Computed values

Crystal  Symmetry  Functional  Crystallographic density Dx [g/cm^3]  Decomposition energy (negative if stable) [meV atom⁻¹]  Crystal binding energy relative to isolated atoms [eV atom⁻¹]  N(EF) [per eV per atom]
Li5NiN2  P6/mmm, no. 191  r2SCAN  2.33  10  3.17  0.29